Computed values

Calculations on C-for-Si substitution near the SiO2/Si3N4 interface (z = 1.8 Å into a-SiO2 (z = 0 at interface 2), bonding neighbors: 1 N, 3 O) with HISS (remark: one site in one model; shallow levels aren't counted; includes a wider rearrangement of the stack; its depth differs with its charge) yield an equilibrium charge state for EF = E_VBM of a-Si3N4 of 0.00 e and an equilibrium charge state at EF = EC in a-Si3N4 of -2 e.